Calculated properties

formula; space group; case; theory; remark; result
orthorhombic Ca1 Cl1 Cs1 F1 H1; Pmmm, orthorhombic; -; AFQMC; -; cohesive energy 3.682 eV/atom
rhombohedral Cd2 S3 Te1 Zn2; R3m, rhombohedral; (11-20)-oriented surface, film thickness 10.1 Å; WC; -; electron affinity (EA) 3.87 eV
rhombohedral Br6 Na3 Sm1; R-3, rhombohedral; (11-20)-oriented surface, film thickness 3.7 Å; HSE06; doubtful: this k-mesh is coarse for a metal; electron affinity (EA) 4.93 eV
RhCu7; Fm-3m; neutral Cu vacancy (next to 10 Cu and 2 Rh), 32-atom cell, Rh-rich; PET-OMat-S (machine-learned potential); -; defect formation energy 1.28 eV
monoclinic Br2 Co1 Rh1 Te2; Pm, monoclinic; -; LDA+U; -; conduction-band effective mass 0.43 m₀
orthorhombic Cu4 In4 S3 Se5; Imm2, orthorhombic; -; optPBE-vdW; -; energy of mixing ΔE_mix (reference states: CuInS2 and CuInSe2, both in space group P-4m2) 5.806 meV per atom
rhombohedral In1 Mg3 Rh3; R-3m, rhombohedral; cobalt on the rhodium site, x_Co = 16.7%; HSE12s; doubtful: the run may have ended in a false, metastable or unconverged electronic or spin state; electronic density of states near the Fermi level (within about 0.4 eV) 0.277 states/eV per atom
Y6RhZn5; C2/m; Au substituting for Zn (next to 8 Y and 6 Zn), 1 in 15; PBEsol; -; electronic density of states near the Fermi level (within about 0.4 eV) 0.677 states/eV per atom
orthorhombic Ir2 La1 Sb1 Sn1; Cmme, orthorhombic; germanium on the tin site, site fraction 1/6; PBEsol; -; electronic density of states near the Fermi level (within about 0.4 eV) 0.609 states/eV per atom
orthorhombic silver tetrathioarsenate; Pmn21, orthorhombic; (100)-oriented surface, film thickness 3.9 Å; HSE06; -; ionization energy 6.10 eV
trigonal In1 Nb6 S8; P3, trigonal; neutral antisite indium on the sulfur sublattice (site 4 of 4), 30-site supercell, all Δμ = 0 relative to the elemental phases; PET-OMAD-S (machine-learned potential); -; defect formation energy 3.14 eV
rhombohedral Al7 Ni1 Ru6; R-3, rhombohedral; zinc on the aluminum site (next to 1 Ni and 7 Ru), site fraction 1/14; SOGGA; doubtful: it includes the strain energy of another functional's geometry; substitution energy E_sub 1.58 eV
rhombohedral calcium hexafluoroplatinate(IV); R-3, rhombohedral; cadmium on the calcium site, site fraction 1/4; WC; -; substitution energy E_sub 5.71 eV
Si4C3Ge; Pmn21; (010) surface, 11.5 Å film; HSE06; -; electronic density of states near the Fermi level (within about 0.2 eV) 0.184 states/eV per atom
monoclinic As2 Ga6 P1 Sb3; Cm, monoclinic; -; r2SCAN; -; formation energy per atom -0.32 eV/atom
monoclinic Al1 B3 N2 P2; Cm, monoclinic; -; rSCAN; doubtful: it includes the strain energy of another functional's geometry; formation energy per atom -0.37 eV/atom